Calculations on HfTi2N2 (Immm) with r2SCAN yield a maximum distance from Ti to its first-shell neighbors of 2.098 angstrom.